Computed values

## PtCuF6 (R-3), (10-10) surface, 5.8 Å thick film
DFT-PBEsol results
density of states within about 0.2 eV of the Fermi energy: 0.506 states/eV per atom
spin polarization around the Fermi energy: -58.50 %
max. atomic spin moment ms: 0.658 μB

## Ag5Au (P-62m), (10-10) surface, 17.1 Å thick film
hybrid DFT (HSE06) results
remark: doubtful
density of states within about 0.2 eV of the Fermi energy: 0.223 states/eV per atom

## TaNiP (Pnma), (010) surface, 7.1 Å film
DFT-PBEsol results
density of states within about 0.2 eV of the Fermi energy: 0.623 states/eV per atom

## AlNiCa (Pbcm), (010) surface, 11.2 Å thick film
DFT (r2SCAN) results
density of states within about 0.2 eV of the Fermi energy: 0.526 states/eV per atom